Simulation summary

compound, space group, theory, Bader volume averaged over Sr sites [Å3], Bader volume averaged over Pt sites [Å3], Bader volume averaged over Cu sites [Å3]
Sr3Pt7Cu2, R-3m, DFT (r2SCAN), 16.8, 21.2, 12.6